Computed values

Ag₂SnP₂ [P3̄m1, No. 164] | HSE06 (remark: doubtful: it includes the strain energy of another functional's geometry) | formation energy per atom 0.18 eV per atom
Ti4ZnGaN2 [P-6m2], 1 + 1 superlattice | SOGGA | atomic volume 12.6 A^3/atom
CoPdMnNi [R3̄m, No. 166], (4,4) superlattice | SevenNet-l3i5 (machine-learned potential) | formation energy per atom 0.10 eV per atom
BaPbTi2O6 [P4mm], 2 + 2 superlattice | PBEsol | median optical transition energy 5.758 eV
HfVSe₄ [P3̄m1, No. 164], (1,1) superlattice | rev-vdW-DF2 | theoretical density 6.764 g/cm³ | mean nearest-neighbour (NN) spacing 2.591 Å | length of lattice vector a 3.587 Å | unit-cell edge length c 12.02 Å | avg. distance from Hf to its 6 NNs 2.647 Å | avg. distance from V to its 6 NNs 2.536 Å
ZrS₂ [Fm3̄m, No. 225] | LDA | near-Fermi-level density of states (DOS, window half-width ≈ 0.4 eV) 0.412 states/eV per atom
ZrNbC [P3m1, No. 156], (1,1) superlattice | PBEsol+DMFT | largest lasting magnetic moment of any d shell in the paramagnetic regime 0.105 Bohr magnetons | maximum instantaneous local moment of a d shell 1.690 Bohr magnetons | quasiparticle mass enhancement 1.047
CsRbCd2SbBi [Pmm2], 1 + 1 superlattice | LAK | computed bandgap 0.00 eV